First-principles data

At the DFT (r2SCAN) level, an Ag atom occupying a vanadium lattice site in rutile VO<sub>2</sub> (P4<sub>2</sub>/mnm) (on 1 of 8 sublattice sites) shows a density of states within about 0.4 eV of the Fermi level of 0.334 states/eV per atom, a spin polarisation near the Fermi level of 86.05 %, a net spin moment of the cell of 4.004 μB and a largest spin moment on one atom of 0.753 μB.

According to WC, Cu<sub>3</sub>Ag<sub>2</sub>Pt (Pmmm) has a density of states within about 0.4 eV of the Fermi level of 0.356 states/eV per atom.

According to DFT (PBEsol), a neutral Sc antisite on the Mg site in AlRu<sub>4</sub>Sc<sub>2</sub>Mg (P4/mmm) (cell size N<sub>atoms</sub> = 32) has a density of states within about 0.4 eV of the Fermi level of 0.941 states/eV per atom.

According to DFT (PBEsol), Zn15In (P-6m2) has a density of states within about 0.4 eV of the Fermi level of 0.218 states/eV per atom.

At the DFT (r2SCAN) level, YB<sub>4</sub> (P4/mbm) shows a density of states within about 0.4 eV of the Fermi level of 0.105 states/eV per atom.

At the WC level, AgLa<sub>2</sub>Si<sub>2</sub> (C2/m) shows a density of states within about 0.4 eV of the Fermi level of 0.668 states/eV per atom.

At the r2SCAN+D3(BJ) level, In<sub>4</sub>NP<sub>2</sub>As (Pmm2) shows a density of states within about 0.4 eV of the Fermi level of 0.030 states/eV per atom.

According to DFT (PBEsol), Au<sub>3</sub>Pt<sub>2</sub>Ba (P6/mmm) has a density of states within about 0.4 eV of the Fermi level of 0.447 states/eV per atom.

At the HISS level, the neutral Y vacancy in Bi<sub>2</sub>RhY (P4/nmm) (cell size N<sub>atoms</sub> = 32) shows a density of states within about 0.4 eV of the Fermi level of 0.490 states/eV per atom.

According to DFT (PBEsol), the neutral W vacancy in Ni<sub>4</sub>Co<sub>3</sub>W (I4/mmm) (cell size N<sub>atoms</sub> = 32) has a density of states within about 0.4 eV of the Fermi level of 1.192 states/eV per atom, a spin polarisation near the Fermi level of -41.16 %, a net spin moment of the cell of 20.08 μB and a largest spin moment on one atom of 1.733 μB.

At the DFT (PBEsol) level, SnInAu (F-43m) (remark: doubtful) shows a density of states within about 0.4 eV of the Fermi level of 0.327 states/eV per atom.

At the DFT (PBEsol) level, a neutral Pt antisite on the Rh site in InPtRh<sub>2</sub> (P4/mmm) (cell size N<sub>atoms</sub> = 32) shows a density of states within about 0.4 eV of the Fermi level of 0.913 states/eV per atom.

At the DFT (LDA) level, SnGaIr<sub>2</sub>Sr (P4/nmm) shows a density of states within about 0.4 eV of the Fermi level of 0.438 states/eV per atom.

According to HSE03, a neutral native Al interstitial in Al<sub>3</sub>InZn<sub>4</sub>Sr<sub>2</sub> (P-4m2) (cell size N<sub>atoms</sub> = 30) has a density of states within about 0.4 eV of the Fermi level of 0.291 states/eV per atom.

At the AM05 level, Sc<sub>3</sub>AsTe<sub>3</sub> (P2<sub>1</sub>/m) shows a density of states within about 0.4 eV of the Fermi level of 0.224 states/eV per atom.

At the vdW-DF2 level, Bi substituting for Pd in L12 PdCu3 (Pm-3m) (1 in 8) shows a density of states within about 0.4 eV of the Fermi level of 0.284 states/eV per atom.